Computed values

## hexagonal BeWB [P63/mmc, No. 194]
DFT-PBE results
volume: 9.3 Å^3/atom

## trigonal IrSeI [P3m1, No. 156]
r²SCAN+rVV10 results
magnetic moment per atom: 0.00 Bohr magnetons per atom